First-principles data

| formula | space group | theory | result |
|---|---|---|---|
| ordered Ba0.5Sr0.5Pd5 | Pmmm | r2SCAN | intraband plasma frequency 4.08 eV; root mean square (RMS) electron velocity on the Fermi surface 3.68 ×10⁵ m/s; ρ_0 × λ 11.6 ×10⁻¹⁶ Ω m²; minimum plasma frequency 3.73 eV; largest principal plasma frequency 4.67 eV; electrical resistivity times electron mean free path (ρ·λ) for transport along the best axis 8.06 ×10⁻¹⁶ Ω m² |
| CuMn4GaSe8 | F-43m | r2SCAN | intraband plasma frequency 2.43 eV; root mean square (RMS) electron velocity on the Fermi surface 3.61 ×10⁵ m/s; ρ_0 × λ 31.8 ×10⁻¹⁶ Ω m²; degree of spin polarization of the current 94 % |
| PdAl7 | Cmcm | r2SCAN | intraband plasma frequency 7.01 eV; root mean square (RMS) electron velocity on the Fermi surface 9.37 ×10⁵ m/s; ρ_0 × λ 10.2 ×10⁻¹⁶ Ω m²; minimum plasma frequency 6.84 eV; largest principal plasma frequency 7.25 eV; electrical resistivity times electron mean free path (ρ·λ) for transport along the best axis 9.71 ×10⁻¹⁶ Ω m² |
| RbLuCuTe3 | Cmcm | r2SCAN+rVV10 | intraband plasma frequency 2.09 eV; root mean square (RMS) electron velocity on the Fermi surface 3.30 ×10⁵ m/s; ρ_0 × λ 43.1 ×10⁻¹⁶ Ω m²; minimum plasma frequency 0.59 eV; largest principal plasma frequency 2.84 eV; electrical resistivity times electron mean free path (ρ·λ) for transport along the best axis 23.7 ×10⁻¹⁶ Ω m² |
| ZrNbN2 | Pbcm | r2SCAN | intraband plasma frequency 3.77 eV; root mean square (RMS) electron velocity on the Fermi surface 4.39 ×10⁵ m/s; ρ_0 × λ 16.1 ×10⁻¹⁶ Ω m²; minimum plasma frequency 1.88 eV; largest principal plasma frequency 5.31 eV; electrical resistivity times electron mean free path (ρ·λ) for transport along the best axis 8.55 ×10⁻¹⁶ Ω m² |
| Mo15S19 | P63/m | r2SCAN | intraband plasma frequency 0.89 eV; root mean square (RMS) electron velocity on the Fermi surface 1.11 ×10⁵ m/s; ρ_0 × λ 82.9 ×10⁻¹⁶ Ω m²; minimum plasma frequency 0.47 eV; largest principal plasma frequency 1.04 eV; electrical resistivity times electron mean free path (ρ·λ) for transport along the best axis 64.4 ×10⁻¹⁶ Ω m² |
| La3Ag2In9 | Immm | r2SCAN | intraband plasma frequency 3.41 eV; root mean square (RMS) electron velocity on the Fermi surface 4.88 ×10⁵ m/s; ρ_0 × λ 23.1 ×10⁻¹⁶ Ω m²; minimum plasma frequency 2.70 eV; largest principal plasma frequency 3.80 eV; electrical resistivity times electron mean free path (ρ·λ) for transport along the best axis 18.6 ×10⁻¹⁶ Ω m² |
| La3CS2 | C2/c | r2SCAN | intraband plasma frequency 3.25 eV; root mean square (RMS) electron velocity on the Fermi surface 5.68 ×10⁵ m/s; ρ_0 × λ 27.1 ×10⁻¹⁶ Ω m²; minimum plasma frequency 2.95 eV; largest principal plasma frequency 3.48 eV; electrical resistivity times electron mean free path (ρ·λ) for transport along the best axis 23.1 ×10⁻¹⁶ Ω m² |
| Ni5Pd | Cmmm | r2SCAN | intraband plasma frequency 6.71 eV; root mean square (RMS) electron velocity on the Fermi surface 4.00 ×10⁵ m/s; ρ_0 × λ 5.72 ×10⁻¹⁶ Ω m²; minimum plasma frequency 6.68 eV; largest principal plasma frequency 6.75 eV; electrical resistivity times electron mean free path (ρ·λ) for transport along the best axis 5.55 ×10⁻¹⁶ Ω m² |
| YbRhGe | Pnma | r2SCAN | intraband plasma frequency 2.56 eV; root mean square (RMS) electron velocity on the Fermi surface 2.15 ×10⁵ m/s; ρ_0 × λ 17.3 ×10⁻¹⁶ Ω m²; minimum plasma frequency 1.92 eV; largest principal plasma frequency 3.43 eV; electrical resistivity times electron mean free path (ρ·λ) for transport along the best axis 10.5 ×10⁻¹⁶ Ω m² |
| Mg3VIr4 | P4/mmm | r2SCAN | intraband plasma frequency 4.81 eV; root mean square (RMS) electron velocity on the Fermi surface 6.92 ×10⁵ m/s; ρ_0 × λ 16.0 ×10⁻¹⁶ Ω m²; minimum plasma frequency 4.49 eV; largest principal plasma frequency 5.41 eV; electrical resistivity times electron mean free path (ρ·λ) for transport along the best axis 12.1 ×10⁻¹⁶ Ω m² |
| La6ZnSe5 | C2/m | r2SCAN+rVV10 | intraband plasma frequency 2.51 eV; root mean square (RMS) electron velocity on the Fermi surface 3.71 ×10⁵ m/s; ρ_0 × λ 31.3 ×10⁻¹⁶ Ω m²; minimum plasma frequency 2.39 eV; largest principal plasma frequency 2.58 eV; electrical resistivity times electron mean free path (ρ·λ) for transport along the best axis 30.2 ×10⁻¹⁶ Ω m² |
| RhCuZn3 | Cmcm | r2SCAN | intraband plasma frequency 5.62 eV; root mean square (RMS) electron velocity on the Fermi surface 7.88 ×10⁵ m/s; ρ_0 × λ 12.7 ×10⁻¹⁶ Ω m²; minimum plasma frequency 5.04 eV; largest principal plasma frequency 6.15 eV; electrical resistivity times electron mean free path (ρ·λ) for transport along the best axis 11.2 ×10⁻¹⁶ Ω m² |
| Sc2Nb | C2/m | r2SCAN | intraband plasma frequency 2.44 eV; root mean square (RMS) electron velocity on the Fermi surface 2.42 ×10⁵ m/s; ρ_0 × λ 21.3 ×10⁻¹⁶ Ω m²; minimum plasma frequency 1.90 eV; largest principal plasma frequency 3.21 eV; electrical resistivity times electron mean free path (ρ·λ) for transport along the best axis 12.7 ×10⁻¹⁶ Ω m² |
| Cu5S4 | I-42m | r2SCAN | intraband plasma frequency 3.95 eV; root mean square (RMS) electron velocity on the Fermi surface 3.90 ×10⁵ m/s; ρ_0 × λ 13.8 ×10⁻¹⁶ Ω m²; minimum plasma frequency 3.79 eV; largest principal plasma frequency 4.03 eV; electrical resistivity times electron mean free path (ρ·λ) for transport along the best axis 13.2 ×10⁻¹⁶ Ω m² |
| D022-scandium trialuminide | I4/mmm | r2SCAN | intraband plasma frequency 6.20 eV; root mean square (RMS) electron velocity on the Fermi surface 7.44 ×10⁵ m/s; ρ_0 × λ 9.67 ×10⁻¹⁶ Ω m²; minimum plasma frequency 5.82 eV; largest principal plasma frequency 6.89 eV; electrical resistivity times electron mean free path (ρ·λ) for transport along the best axis 7.75 ×10⁻¹⁶ Ω m² |
| Bi3MgZn2O8 | P-1 | r2SCAN | intraband plasma frequency 1.32 eV; root mean square (RMS) electron velocity on the Fermi surface 2.19 ×10⁵ m/s; ρ_0 × λ 67.1 ×10⁻¹⁶ Ω m²; minimum plasma frequency 0.86 eV; largest principal plasma frequency 1.61 eV; electrical resistivity times electron mean free path (ρ·λ) for transport along the best axis 45.3 ×10⁻¹⁶ Ω m² |
| Sc2Rh5ZnSi2 | P4/mbm | r2SCAN | intraband plasma frequency 2.64 eV; root mean square (RMS) electron velocity on the Fermi surface 4.77 ×10⁵ m/s; ρ_0 × λ 35.6 ×10⁻¹⁶ Ω m²; minimum plasma frequency 1.37 eV; largest principal plasma frequency 4.14 eV; electrical resistivity times electron mean free path (ρ·λ) for transport along the best axis 15.2 ×10⁻¹⁶ Ω m² |
| LiU2PuS4 | P2/m | r2SCAN | intraband plasma frequency 1.38 eV; root mean square (RMS) electron velocity on the Fermi surface 2.07 ×10⁵ m/s; ρ_0 × λ 57.6 ×10⁻¹⁶ Ω m²; minimum plasma frequency 0.61 eV; largest principal plasma frequency 1.86 eV; electrical resistivity times electron mean free path (ρ·λ) for transport along the best axis 30.7 ×10⁻¹⁶ Ω m² |
| YAu2Ge2 | I4/mmm | r2SCAN | intraband plasma frequency 5.05 eV; root mean square (RMS) electron velocity on the Fermi surface 8.77 ×10⁵ m/s; ρ_0 × λ 17.3 ×10⁻¹⁶ Ω m²; minimum plasma frequency 4.93 eV; largest principal plasma frequency 5.28 eV; electrical resistivity times electron mean free path (ρ·λ) for transport along the best axis 14.8 ×10⁻¹⁶ Ω m² |
| CrMn4Co3 | P4/mmm | r2SCAN | intraband plasma frequency 2.68 eV; root mean square (RMS) electron velocity on the Fermi surface 2.47 ×10⁵ m/s; ρ_0 × λ 20.1 ×10⁻¹⁶ Ω m²; minimum plasma frequency 2.38 eV; largest principal plasma frequency 2.82 eV; electrical resistivity times electron mean free path (ρ·λ) for transport along the best axis 17.7 ×10⁻¹⁶ Ω m² |
| CaAg2Ga6 | Immm | r2SCAN | intraband plasma frequency 4.79 eV; root mean square (RMS) electron velocity on the Fermi surface 6.89 ×10⁵ m/s; ρ_0 × λ 16.4 ×10⁻¹⁶ Ω m²; minimum plasma frequency 4.47 eV; largest principal plasma frequency 5.12 eV; electrical resistivity times electron mean free path (ρ·λ) for transport along the best axis 14.1 ×10⁻¹⁶ Ω m² |
| Y6Cu5Ag | Cmmm | r2SCAN | intraband plasma frequency 4.80 eV; root mean square (RMS) electron velocity on the Fermi surface 5.91 ×10⁵ m/s; ρ_0 × λ 13.0 ×10⁻¹⁶ Ω m²; minimum plasma frequency 4.65 eV; largest principal plasma frequency 4.90 eV; electrical resistivity times electron mean free path (ρ·λ) for transport along the best axis 12.4 ×10⁻¹⁶ Ω m² |
| Ba3La3YSe8 | R-3m | r2SCAN+rVV10 | intraband plasma frequency 2.75 eV; root mean square (RMS) electron velocity on the Fermi surface 5.55 ×10⁵ m/s; ρ_0 × λ 36.1 ×10⁻¹⁶ Ω m²; minimum plasma frequency 2.74 eV; largest principal plasma frequency 2.77 eV; electrical resistivity times electron mean free path (ρ·λ) for transport along the best axis 35.1 ×10⁻¹⁶ Ω m² |
| Pd9CuBi2 | P4/mmm | r2SCAN | intraband plasma frequency 2.66 eV; root mean square (RMS) electron velocity on the Fermi surface 2.48 ×10⁵ m/s; ρ_0 × λ 20.5 ×10⁻¹⁶ Ω m²; minimum plasma frequency 2.63 eV; largest principal plasma frequency 2.71 eV; electrical resistivity times electron mean free path (ρ·λ) for transport along the best axis 17.9 ×10⁻¹⁶ Ω m² |
| Cu2FeTi3S8 | R-3m | r2SCAN | intraband plasma frequency 1.39 eV; root mean square (RMS) electron velocity on the Fermi surface 1.75 ×10⁵ m/s; ρ_0 × λ 47.3 ×10⁻¹⁶ Ω m²; minimum plasma frequency 1.39 eV; largest principal plasma frequency 1.41 eV; electrical resistivity times electron mean free path (ρ·λ) for transport along the best axis 43.3 ×10⁻¹⁶ Ω m² |
| Zr2AgIn5 | Pbam | r2SCAN | intraband plasma frequency 4.47 eV; root mean square (RMS) electron velocity on the Fermi surface 7.62 ×10⁵ m/s; ρ_0 × λ 19.7 ×10⁻¹⁶ Ω m²; minimum plasma frequency 4.34 eV; largest principal plasma frequency 4.58 eV; electrical resistivity times electron mean free path (ρ·λ) for transport along the best axis 17.9 ×10⁻¹⁶ Ω m² |
| CaY3Mn4O12 | Pm | r2SCAN+U | intraband plasma frequency 1.59 eV; root mean square (RMS) electron velocity on the Fermi surface 4.01 ×10⁵ m/s; ρ_0 × λ 81.2 ×10⁻¹⁶ Ω m²; minimum plasma frequency 1.03 eV; largest principal plasma frequency 1.92 eV; electrical resistivity times electron mean free path (ρ·λ) for transport along the best axis 58.2 ×10⁻¹⁶ Ω m² |
| MgAg3Sn | Cmcm | r2SCAN | intraband plasma frequency 6.08 eV; root mean square (RMS) electron velocity on the Fermi surface 10.0 ×10⁵ m/s; ρ_0 × λ 14.2 ×10⁻¹⁶ Ω m²; minimum plasma frequency 5.70 eV; largest principal plasma frequency 6.27 eV; electrical resistivity times electron mean free path (ρ·λ) for transport along the best axis 13.3 ×10⁻¹⁶ Ω m² |
| TaNb2Pd8 | C2/m | r2SCAN | intraband plasma frequency 2.88 eV; root mean square (RMS) electron velocity on the Fermi surface 2.65 ×10⁵ m/s; ρ_0 × λ 17.5 ×10⁻¹⁶ Ω m²; minimum plasma frequency 2.32 eV; largest principal plasma frequency 3.38 eV; electrical resistivity times electron mean free path (ρ·λ) for transport along the best axis 12.0 ×10⁻¹⁶ Ω m² |
| Pd2PtBi4 | R-3m | r2SCAN | intraband plasma frequency 6.15 eV; root mean square (RMS) electron velocity on the Fermi surface 8.62 ×10⁵ m/s; ρ_0 × λ 12.0 ×10⁻¹⁶ Ω m²; minimum plasma frequency 5.66 eV; largest principal plasma frequency 6.38 eV; electrical resistivity times electron mean free path (ρ·λ) for transport along the best axis 11.1 ×10⁻¹⁶ Ω m² |
| Zr5Al11 | P4mm | r2SCAN | intraband plasma frequency 3.33 eV; root mean square (RMS) electron velocity on the Fermi surface 4.80 ×10⁵ m/s; ρ_0 × λ 22.7 ×10⁻¹⁶ Ω m²; minimum plasma frequency 1.90 eV; largest principal plasma frequency 3.86 eV; electrical resistivity times electron mean free path (ρ·λ) for transport along the best axis 17.0 ×10⁻¹⁶ Ω m² |